Computed values

compound  symmetry  functional  calculated onset above band gap [eV]  onset of direct absorption at 10 per μm [eV]  direct absorption at 589 nm [per μm]  efficiency of an ideal solar cell 0.5 μm thick by direct absorption [%]
NaBiCd2O4  I-4m2  r2SCAN shifted to the HSE06 gap  0.05  2.35  4.8  29.8